Calculated properties

Zn3S2Te in P63mc / Stillinger-Weber (force field) (remark: without LO-TO splitting) / top zone-centre optical mode: 445 cm-1
ordered PbS₀.₂₅Se₀.₇₅ in P4/mmm / DFT-HSE06 / lowest zone-center optical phonon frequency (negative if imaginary): -50.87 cm-1
CdGaSbSe in R3m / DFT-HSE06 / computed energy gap: 1.00 eV
RuNiCuGa in F-43m / PET-OMat-S (machine-learned potential) / VRH shear modulus G: 61.20 GPa / E_Hill: 165.5 GPa / elastic constant C11: 220.6 GPa / elastic constant C12: 169.2 GPa / elastic constant C44: 108.0 GPa / Voigt-Reuss-Hill Poisson ratio ν_VRH: 0.352